First-principles data

intermetallic V$_3$Ni$_2$Rh$_3$ (Pmmm, #47) by r²SCAN -> unscreened plasma frequency 3.63 eV, RMS Fermi velocity 3.01 ×10⁵ m/s, product of resistivity and mean free path 12.4 ×10⁻¹⁶ Ω m², smallest principal plasma frequency 2.70 eV, largest principal plasma frequency 4.25 eV, resistivity × MFP along the best axis 9.19 ×10⁻¹⁶ Ω m²